HfSSe in #156, +4.5% [0001] uniaxial strain | optB88-vdW | strain energy Es 4.654 meV per atom | uniaxial stress (tension positive) 1.188 GPa
orthorhombic KNbO₃, +1% [100] uniaxial strain | GGA-PBE | strain energy Es 1.067 meV per atom | uniaxial stress (tension positive) 2.591 GPa
PtNiCu₃ in #160, +1% (0001) biaxial strain | EAM (force field) | strain energy Es 1.871 meV per atom | ⟨σ∥⟩ (tension positive) 2.379 GPa
GaAlPSb in #25, +1% (010) biaxial strain | r²SCAN | strain energy Es 2.215 meV per atom | ⟨σ∥⟩ (tension positive) 1.430 GPa
cubic BaZrO₃ in #221, +2.4% (110) biaxial strain | GGA-PBE | strain energy Es 15.03 meV per atom | ⟨σ∥⟩ (tension positive) 6.500 GPa
In₄GaP₃As₂ in #160, -2.4% (0001) biaxial strain | GGA-PBEsol | strain energy Es 12.86 meV per atom | ⟨σ∥⟩ (tension positive) -3.397 GPa
Ca₂WTeO₈ in #82, -2% (100) biaxial strain | r²SCAN | strain energy Es 5.212 meV per atom | ⟨σ∥⟩ (tension positive) -2.674 GPa
wurtzite InP in #186, +0.8% [11̄00] uniaxial strain | GGA-PBE | strain energy Es 0.437 meV per atom | uniaxial stress (tension positive) 0.670 GPa
C, free-standing 2D crystal, -1% in-plane uniaxial strain perpendicular to the shortest lattice vector | AIREBO (force field) | strain energy Es 2.264 meV per atom | uniaxial stress as force per unit width (positive for tension) -2.900 N/m
ordered SnS₁.₂₅Se₀.₇₅ in #8, -0.8% (001) biaxial strain | GGA-PBEsol | strain energy Es 1.023 meV per atom | ⟨σ∥⟩ (tension positive) -0.794 GPa
Si₂CGe in #156, -2.4% [0001] uniaxial strain | PET-OMat-S (machine-learned potential) | strain energy Es 5.964 meV per atom | uniaxial stress (tension positive) -4.757 GPa
δ′-NbN in #194, +2% [0001] uniaxial strain | MACE-MPA-0 (machine-learned potential) | strain energy Es 5.818 meV per atom | uniaxial stress (tension positive) 8.659 GPa
Pb₂HfSnO₆ in #99, -0.5% (001) biaxial strain | PET-OMAD-S (machine-learned potential) | strain energy Es 0.548 meV per atom | ⟨σ∥⟩ (tension positive) -1.268 GPa
Sc2Ta2Al3 in P6/mmm, +0.5% biaxial strain in the (0001) plane | PET-OMat-S (machine-learned potential) | strain energy Es 0.752 meV per atom | ⟨σ∥⟩ (tension positive) 1.297 GPa
K₄PbI₆ in #55, +1% [001] uniaxial strain | SevenNet-l3i5 (machine-learned potential) | strain energy Es 0.248 meV per atom | uniaxial stress (tension positive) 0.167 GPa
Ba2ScNbO6 in P4/mmm, +3% uniaxial strain along [110], other dimensions held | PET-OMat-S (machine-learned potential) | strain energy Es 10.32 meV per atom | uniaxial stress (tension positive) 7.375 GPa